Within PBEsol, the (11-20) surface of rhombohedral LaAlO3 (R-3c) (8.0 Å film) is found to have a surface energy of 1.4 J/m2.

a (11-20)-oriented Ga2AlP3 surface (P3m1, No. 156) (film thickness 7.7 Å) was studied in MS2 (remark: doubtful: it includes the strain energy of another functional's geometry), where its surface energy equals 0.9 J/m2.